Simulation summary

We ran r²SCAN+U on NpIn2SrF8 in Pmmm and found that its absolute local spin moment on Np including SOC is 2.51 μ_B and its total spin magnetization with SOC is 2.88 μB per formula unit.
When ReHg2F6 in P-31m is calculated with r²SCAN+rVV10, the absolute local spin moment on Re including SOC is 0.76 μ_B.
We ran r2SCAN on Cr2ScTl3Se6 in C2/m and found that its absolute local spin moment on Cr including SOC is 2.97 μ_B and its total spin magnetization with SOC is 6.00 μB per formula unit.
We ran r2SCAN on Ga5Ir6Ni in Immm and found that its absolute local spin moment on Ni including SOC is 1.02 μ_B, its absolute local spin moment on Ir including SOC is 0.10 μ_B and its total spin magnetization with SOC is 1.58 μB per formula unit.
We ran r2SCAN on cesium hexafluoroosmate(IV) in I4/mmm and found that its absolute local spin moment on Os including SOC is 0.90 μ_B.
We ran r²SCAN+U on UBa2KO5 in Immm and found that its absolute local spin moment on U including SOC is 0.85 μ_B.
When CoMo5Ta6 in Immm is calculated with r2SCAN, the absolute local spin moment on Co including SOC is 1.24 μ_B.
We ran r²SCAN+U on TlHg2UBr6 in Fm-3m and found that its absolute local spin moment on U including SOC is 1.16 μ_B.
We ran r²SCAN+rVV10 on TiVAt6 in P-31m and found that its absolute local spin moment on V including SOC is 2.48 μ_B.
When Ir5FeMg2Si2 in P4/mbm is calculated with r2SCAN, the absolute local spin moment on Fe including SOC is 3.39 μ_B and the total spin magnetization with SOC is 4.47 μB per formula unit.
We ran r²SCAN+rVV10 on PuAcK2S4 in P2/m and found that its absolute local spin moment on Pu including SOC is 4.58 μ_B and its total spin magnetization with SOC is 4.85 μB per formula unit.
When NpLiKBr5 in C2/c is calculated with r²SCAN+rVV10, the absolute local spin moment on Np including SOC is 3.63 μ_B and the total spin magnetization with SOC is 3.88 μB per formula unit.
We ran r²SCAN+U on PuNpSc2O8 in Cmmm and found that its absolute local spin moment on Np including SOC is 1.03 μ_B, its absolute local spin moment on Pu including SOC is 3.30 μ_B and its total spin magnetization with SOC is 4.79 μB per formula unit.
We ran r2SCAN on Co4HfB4 in P42/n and found that its absolute local spin moment on Co including SOC is 0.63 μ_B.
When Ir9Rh2Fe in P4/mmm is calculated with r2SCAN, the absolute local spin moment on Fe including SOC is 3.14 μ_B.
When PaLaPbO2 in I4mm is calculated with r2SCAN, the absolute local spin moment on Pa including SOC is 0.43 μ_B and the total spin magnetization with SOC is 0.60 μB per formula unit.
When Ni9PtGe2 in P4/mmm is calculated with r2SCAN, the absolute local spin moment on Pt including SOC is 0.32 μ_B and the total spin magnetization with SOC is 3.71 μB per formula unit.
We ran r2SCAN on FeCo7Ir2 in P-1 and found that its absolute local spin moment on Fe including SOC is 3.03 μ_B, its absolute local spin moment on Co including SOC is 1.99 μ_B, its absolute local spin moment on Ir including SOC is 0.67 μ_B and its total spin magnetization with SOC is 17.45 μB per formula unit.
We ran r2SCAN on TaGdNaKO5 in P4/nmm and found that its absolute local spin moment on Gd including SOC is 6.87 μ_B and its total spin magnetization with SOC is 6.97 μB per formula unit.
We ran r²SCAN+U on NpInCl5 in C2/c and found that its absolute local spin moment on Np including SOC is 2.72 μ_B and its total spin magnetization with SOC is 2.87 μB per formula unit.
We ran r²SCAN+U on NpFeCd2O6 in P-1 and found that its absolute local spin moment on Fe including SOC is 3.39 μ_B, its absolute local spin moment on Np including SOC is 1.06 μ_B and its total spin magnetization with SOC is 4.94 μB per formula unit.
We ran r2SCAN on NpY2Li3Se6 in C2/m and found that its absolute local spin moment on Np including SOC is 3.58 μ_B and its total spin magnetization with SOC is 3.88 μB per formula unit.
When Ir5NiSc2B2 in P4/mbm is calculated with r2SCAN, the absolute local spin moment on Ni including SOC is 1.02 μ_B.
When MnRh2Ir8 in C2/m is calculated with r2SCAN, the absolute local spin moment on Mn including SOC is 3.42 μ_B, the absolute local spin moment on Rh including SOC is 0.15 μ_B and the total spin magnetization with SOC is 2.30 μB per formula unit.
We ran r2SCAN on ZnAu2NiBa8 in P2/m and found that its absolute local spin moment on Zn including SOC is 0.16 μ_B and its total spin magnetization with SOC is 0.36 μB per formula unit.
We ran r2SCAN on CrSc6Te2 in P-62m and found that its absolute local spin moment on Cr including SOC is 2.99 μ_B.
We ran r2SCAN on Fe3RhPt2 in P4/mmm and found that its absolute local spin moment on Fe including SOC is 3.31 μ_B.
When CmTiO4 in P2/c is calculated with r2SCAN, the size of the spin moment μS per curium atom with spin-orbit interaction included is 5.64 μ_B, the absolute local spin moment on O including SOC is 0.10 μ_B and the total spin magnetization with SOC is 5.83 μB per formula unit.
When AlPuLi2H8 in P-1 is calculated with r2SCAN, the absolute local spin moment on Pu including SOC is 4.10 μ_B.
We ran r2SCAN on gadolinium tungstate in Pbcn and found that its absolute local spin moment on Gd including SOC is 6.83 μ_B.
When MnCd2Te3 in P3m1 is calculated with r²SCAN+rVV10, the absolute local spin moment on Mn including SOC is 4.38 μ_B.
We ran r2SCAN on FrRhF6 in R-3 and found that its absolute local spin moment on Rh including SOC is 1.01 μ_B.